Relaxed structures from a DFT study of the gas-phase protolysis Ti(CH3)Cl3 + HN(CH3)2 → Ti(N(CH3)2)(CH3)Cl2 + HCl

They can include metastable forms and fragments. Learned potentials proposed many of the starting structures.

The reactants' complex (3 C, 3 Cl, 10 H, 1 N and 1 Ti atoms, singlet), relaxed in ωB97X-D3(BJ):
18
pbc="F F F"
Ti -0.959 -0.536 0.567
C -2.613 -1.112 -0.496
H -3.445 -0.45 -0.215
H -2.834 -2.16 -0.251
H -2.397 -1.011 -1.571
Cl -1.462 1.617 0.1
Cl -1.408 -0.754 2.693
Cl -0.004 -2.534 -0.004
C 1.345 0.457 -1.281
H 2.414 0.639 -1.481
H 1.001 -0.382 -1.902
H 0.768 1.356 -1.534
N 1.12 0.128 0.138
H 1.619 -0.737 0.332
C 1.624 1.172 1.05
H 1.099 2.113 0.847
H 2.709 1.319 0.915
H 1.424 0.876 2.09
